First-principles data

| Formula | Symmetry | Method | Result |
|---|---|---|---|
| LaCoRu | Imma | r2SCAN | mean atoms-in-molecules (AIM) charge on La 1.18 e; mean atoms-in-molecules (AIM) charge on Co -0.30 e; mean atoms-in-molecules (AIM) charge on Ru -0.88 e |
| Cu₃Mo₂O₁₀ | P2₁/c | r2SCAN | nearest-neighbour bond length d(Mo–O) 1.72 Å; nearest-neighbour bond length d(Cu–O) 1.81 Å |
| BaAu4Ga2Al | R-3m | r2SCAN | small-sphere absorption in water over the 400–700 nm range 14 μm²/μm³; small-sphere absorption in water over the 700–1350 nm range 3.3 μm²/μm³ |
| SrVF₄ | C2/c | HSE06 | highest V on-site moment magnitude within atom-centered spheres 2.25 μB |